DFT results

At the a fit to the RPA's screening (on r2SCAN's bands) level, HgGa2Se3 [P21/m] shows a range-separation parameter μ of 1.13 Å⁻¹.
According to a fit to the RPA's screening (on r2SCAN's bands), Ca2ZnP2 [Cmc21] has a range-separation parameter μ of 1.24 Å⁻¹.
At the a fit to the RPA's screening (on r2SCAN's bands) level, Ba2BiInSe5 [Cmc21] shows a range-separation parameter μ of 1.19 Å⁻¹.
At the a fit to the RPA's screening (on r2SCAN's bands) level, Mg2ZnS3 [Cmc21] shows a range-separation parameter μ of 1.22 Å⁻¹.
According to a fit to the RPA's screening (on r2SCAN's bands), geikielite (magnesium titanate) has a range-separation parameter μ of 1.44 Å⁻¹.
At the a fit to the RPA's screening (on r2SCAN's bands) level, MgC20N2F28 [P-1] shows a range-separation parameter μ of 1.39 Å⁻¹.
At the a fit to the RPA's screening (on r2SCAN's bands) level, indium fluoride [Cmcm] shows a range-separation parameter μ of 1.32 Å⁻¹.
According to a fit to the RPA's screening (on r2SCAN's bands), Zn4BeS5 [I-4] has a range-separation parameter μ of 1.29 Å⁻¹.
According to a fit to the RPA's screening (on r2SCAN's bands), Cs2Sn2O3 [Pnma] has a range-separation parameter μ of 1.17 Å⁻¹.
According to a fit to the RPA's screening (on r2SCAN's bands), YBiTe3 [R3m] has a range-separation parameter μ of 1.16 Å⁻¹.
According to a fit to the RPA's screening (on r2SCAN's bands), CdIn2F4 [I4/mmm] has a range-separation parameter μ of 1.21 Å⁻¹.
At the a fit to the RPA's screening (on r2SCAN's bands) level, Sr3Hf2O7 [Ccce] shows a range-separation parameter μ of 1.41 Å⁻¹.
According to a fit to the RPA's screening (on r2SCAN's bands), XeTe2O2F10 [P21/c] has a range-separation parameter μ of 1.32 Å⁻¹.
According to a fit to the RPA's screening (on r2SCAN's bands), Dion–Jacobson perovskite RbSr2Nb3O10 has a range-separation parameter μ of 1.36 Å⁻¹.
At the a fit to the RPA's screening (on r2SCAN's bands) level, Sr3Ga3Ge2NbO14 [P321] shows a range-separation parameter μ of 1.39 Å⁻¹.
At the a fit to the RPA's screening (on r2SCAN's bands) level, monoclinic aluminum niobate [C2/m] shows a range-separation parameter μ of 1.40 Å⁻¹.
At the a fit to the RPA's screening (on r2SCAN's bands) level, CdZn3S4 [P-43m] shows a range-separation parameter μ of 1.27 Å⁻¹.
At the a fit to the RPA's screening (on r2SCAN's bands) level, YS2 [C2/m] shows a range-separation parameter μ of 1.29 Å⁻¹.
At the a fit to the RPA's screening (on r2SCAN's bands) level, InBF4 [Pnma] shows a range-separation parameter μ of 1.28 Å⁻¹.
According to a fit to the RPA's screening (on r2SCAN's bands), Ag2Zn3F8 [C2/m] has a range-separation parameter μ of 1.40 Å⁻¹.
At the a fit to the RPA's screening (on r2SCAN's bands) level, SrCa(O2)2 [C2/m] shows a range-separation parameter μ of 1.47 Å⁻¹.
At the a fit to the RPA's screening (on r2SCAN's bands) level, CsK2Sb [Fm-3m] shows a range-separation parameter μ of 1.07 Å⁻¹.
At the a fit to the RPA's screening (on r2SCAN's bands) level, CuGa2AsS2 [I-4m2] shows a range-separation parameter μ of 1.25 Å⁻¹.
At the a fit to the RPA's screening (on r2SCAN's bands) level, BaGeO3 [P212121] shows a range-separation parameter μ of 1.34 Å⁻¹.